Q: What does r²SCAN give for a rhombohedral Ta₄Nb₂Fe₇(0001) slab (R-3m)?
A: The energy of adsorption of COOH (r²SCAN meta-GGA) is -2.95 eV, the energy of adsorption of HCOO (r²SCAN meta-GGA) is -3.75 eV and the adsorption energy of COOH relative to that of HCOO at the r²SCAN level is 0.798 eV.

Task: estimate the r2SCAN+rVV10 result for monoclinic Cd₂P₂Se₆ (C2/m).
Answer: compression modulus 28 GPa

Task: estimate the r²SCAN result for orthorhombic Mo₅HgB₄ (Pmmm).
Answer: formation energy from the elements -0.28 eV atom⁻¹

Q: What does r²SCAN give for a triclinic Ag₂CdSiSeS₃(0 1 1) slab (P1)?
A: The surface formation energy is 0.36 J/m².